Computed values

compound  space group  case  theory  remark  formation energy [eV per atom]
K2As2SnS6  P-3  -  DFT (PBE)  -  -0.60
HgCuH2O2  P-4m2, #115  -  DFT-LDA  doubtful: it includes the strain energy of another functional's geometry  -0.46
spinel Sc2MnSe4  -  -  DFT (PBE)  -  -1.35
Sc5In2N7  C2/m, #12  48% unlike-species pairs, C2/m ordering  DFT (r2SCAN)  -  -1.52
InVCGe  R3m, #160  -  PW91  doubtful: it includes the strain energy of another functional's geometry  0.63
SnSi3O8  C2/m, #12  -  DFT (r2SCAN)  doubtful: it includes the strain energy of another functional's geometry  -2.55
W2TaReS8  P-6m2, #187  -  PBE+D3(BJ)  -  -0.87
InGaAlAs3  P3m1  -  DFT-LDA  -  -0.32
TiZrGe2O8  I-4m2, #119  -  MACE-MPA-0 (machine-learned potential)  -  -2.48
Sn2InN  P63/mmc  -  PBE+SOC  doubtful: it includes the strain energy of another functional's geometry  0.31
Ag2Fe2Si2O7  Ama2, #40  -  PBE+U  -  -2.01
BiSbSeTe2  C2/m, #12  67% unlike-species pairs, C2/m ordering  PBE+D3  -  -0.27